We ran r²SCAN+rVV10 with HSE06 band edges on W(110) on CaF2(110) (fluorite structure) and found that its ΦBn is 3.44 eV.

When a film of Pt(100) [Fm3̄m] on HfZrO₄(101) [P1̄] [baddeleyite (-101)] is calculated with r²SCAN+rVV10 (remark: this method failed a lab check: work of separation), the ideal work of separation (W_sep) is 1.63 J/m2.

We ran r²SCAN+rVV10 on P63/mmc MnSb(10-10) on Fm-3m NaBr(110) and found that its d_min (film–substrate) is 3.14 Å and its interfacial dipole is 1.00 eV.

When a film of Sc₂C(101̄0) [P3̄m1] on AlN(112̄0) [P6₃mc], lattice match 2 is calculated with r²SCAN+rVV10 (remark: this method failed a lab check: work of separation), the ideal work of separation (W_sep) is 2.23 J/m2.

We ran r2SCAN on rhombohedral Ta₃C₂ (R3̄m) and found that its V/N is 12.7 Å3/atom.

We ran HSE06 on tetragonal K₄InBr₄Cl (I4/m) and found that its calculated direct gap Eg^dir is 3.88 eV.

When orthorhombic Ti₂PtBe (Pmmn) is calculated with r2SCAN, the E_f is -0.56 eV per atom.

We ran r2SCAN on tetragonal Mn₄Fe₈AlB₄ (P4̄m2) and found that its magnetic moment is 1.71 μB per atom.

When the LaOCl(001) [P4/nmm]/Sb₂Se₃(101) [Pnma] interface is calculated with r²SCAN+rVV10 with HSE06 band edges, the VBO (LaOCl − Sb₂Se₃) is -1.74 eV and the CBO (LaOCl − Sb₂Se₃) is 2.53 eV.

We ran r²SCAN+rVV10 on I-4 Ni3P(110) on P4/nmm LaOBr(001) (remark: this method failed a lab check: work of separation) and found that its ideal work of separation (W_sep) is 0.419 J/m2.

When Fm-3m TiN(100) on R-3c InF3(01-12) is calculated with r²SCAN+rVV10, the d_min (film–substrate) is 1.90 Å and the interfacial dipole is -2.63 eV.

When hexagonal HfNb₂S₃ (P6̄2m) is calculated with r2SCAN, the modulus of elasticity in shear is 105 GPa and the tensile modulus is 263 GPa.